First-principles data

Cu3Au3Ga2 (Fmmm, orthorhombic) by DFT (PBEsol) (remark: doubtful: the cell and its end members may not have kept one structure) -> mixing energy relative to Cu3Ga and Au3Ga in the Pm-3m structure -2.818 meV atom⁻¹